We ran PBEsol on NbCrAlC [P-6m2] (+0.8% biaxial strain in the (11-20) plane) and found that its volume is 13 Å³/atom. We ran PBE on cubic ErHF [No. 216] (at a pressure of 12 GPa) and found that its volume is 12 Å³/atom.